amorphous phase of InGaZnO₄ (3 K/ps quench), O atom (bonded to 1 In, 1 Ga and 2 Zn; 3.14 Å from the defect) at an O vacancy (charge 0; the missing O was bonded to 1 Ga and 2 Zn; nearest metals Zn at 1.5 Å, Ga at 1.7 Å, Zn at 1.9 Å, Zn at 3.2 Å and Zn at 3.5 Å) by r²SCAN (remark: such values missed their lab check; a learned potential made the glass) → quadrupole coupling C_Q of ¹⁷O -3.16 MHz, field-gradient asymmetry η 0.23